First-principles data

AgAl3 in P4/mmm, No. 123, biaxially strained by -1% in the (001) plane by DFT (PBE) => out-of-plane strain ε⊥ for the (001) orientation 0.492 %